{"compound": "Ag4Cu5", "space_group": "Cm", "system": "Pd substituting for Cu (site 2 of 5), 1 in 20", "method": "GGA-PBEsol", "substitution energy E_sub [eV]": -0.4}
{"compound": "In4Ga4P3As5", "space_group": "Pm", "system": "Bi substituting for As (site 3 of 5), 1 in 10", "method": "PBEsol+D3(BJ)", "remark": "doubtful: it includes the strain energy of another functional's geometry", "substitution energy E_sub [eV]": 1.1}
{"compound": "Cu1 O3 Sr2", "space_group": "Immm", "system": "Mg(Cu) defect, 1 in every 5 substituted", "method": "PET-MAD-S 1.6 (machine-learned potential)", "substitution energy E_sub [eV]": -2.7}
{"compound": "Ge1 Si5", "space_group": "P2", "system": "In(Ge) defect, 1 in every 8 substituted", "method": "GGA-PBEsol", "remark": "doubtful", "substitution energy E_sub [eV]": 1.2}